DFT results

Within AM05, a 2D sheet of S₄SbScSn (remark: doubtful) is found to have a CBM depth below vacuum of 4.2 eV. Experimentally, BaMnSb2 (I4/mmm) has a = 4.53, c = 24.34 Å (D023). tetragonal BaMnSb₂ (barium manganese antimonide) [I4/mmm] was studied in GGA-PBE, where its unit cell dimension a equals 4.467 Å, its lattice constant c equals 24.63 Å, its mass per unit volume equals 5.890 g cm⁻³, its mean NN distance equals 3.055 Å, its minimum first-shell distance around Mn equals 2.736 Å and its longest Mn–neighbour distance in the first coordination sphere equals 2.736 Å.